Computed values

Ba2NiRuGa6 (R-3m)
functional: r2SCAN
V_zz at the Ga nucleus: -12.8 ×10²¹ V/m²
asymmetry parameter of the electric field gradient at Ga: 0.13
magnitude of C_Q(Ga): 53.1 MHz
highest ν_NQR(Ga): 26.6 MHz

Ti2NbMn (P4/mmm)
functional: r2SCAN
V_zz at the Ti nucleus: 0.54 ×10²¹ V/m²
asymmetry parameter of the electric field gradient at Ti: 0.00
magnitude of C_Q(Ti): 3.21 MHz
highest ν_NQR(Ti): 0.689 MHz
V_zz at the Nb nucleus: -3.29 ×10²¹ V/m²
asymmetry parameter of the electric field gradient at Nb: 0.00

NaLi2NpBr6 (R3)
functional: r2SCAN+U
V_zz at the Na nucleus: 0.152 ×10²¹ V/m²
asymmetry parameter of the electric field gradient at Na: 0.00
magnitude of C_Q(Na): 0.382 MHz
highest ν_NQR(Na): 0.191 MHz

EuAtCl (Pnma)
functional: r2SCAN+rVV10
V_zz at the Cl nucleus: 1.30 ×10²¹ V/m²
asymmetry parameter of the electric field gradient at Cl: 0.75
magnitude of C_Q(Cl): 2.56 MHz
highest ν_NQR(Cl): 1.39 MHz

Co5Ni4Pt4 (I4/m)
functional: r2SCAN
V_zz at the Ni nucleus: 1.32 ×10²¹ V/m²
asymmetry parameter of the electric field gradient at Ni: 0.32
magnitude of C_Q(Ni): 5.18 MHz
highest ν_NQR(Ni): 2.63 MHz

BaMnSi (P4/nmm)
functional: r2SCAN+rVV10
V_zz at the Ba nucleus: 3.39 ×10²¹ V/m²
asymmetry parameter of the electric field gradient at Ba: 0.00
magnitude of C_Q(Ba): 19.4 MHz
highest ν_NQR(Ba): 9.68 MHz
V_zz at the Mn nucleus: 1.73 ×10²¹ V/m²
asymmetry parameter of the electric field gradient at Mn: 0.00

YUC2 (R-3m)
functional: r2SCAN
V_zz at the Y nucleus: -4.44 ×10²¹ V/m²
asymmetry parameter of the electric field gradient at Y: 0.01
V_zz at the C nucleus: 0.57 ×10²¹ V/m²
asymmetry parameter of the electric field gradient at C: 0.03

RbK5O3 (C2/m)
functional: r2SCAN+rVV10
V_zz at the Rb nucleus: 15.7 ×10²¹ V/m²
asymmetry parameter of the electric field gradient at Rb: 0.52
magnitude of C_Q(Rb): 50.8 MHz
highest ν_NQR(Rb): 26.5 MHz